Q: What does r2SCAN with half a core hole give for an O atom (neighbours Ga at 1.87 Å (which has 4 O), Ga at 1.88 Å (4 O), In at 2.21 Å (5 O)) in amorphous InGaZnO$_4$ generated with a cooling rate of 3 K/ps (defect-free, quenched sample 6, 1 eV broadening, energy scale calibrated to ZnO's measured peak) (remark: such values missed their lab check; a learned potential made the glass)?
A: The photon energy at which the O K-edge absorption cross section first reaches 0.25 Mb is 532.15 eV, the spectral centroid E$_c$ of the oxygen K-edge absorption in the range 528 to 548 eV is 538.87 eV, the E$_{peak}$ (O K-edge XAS, peak 1 of 2) is 535.7 eV and the photon energy of O K-edge absorption peak 2 of 2 is 539.0 eV.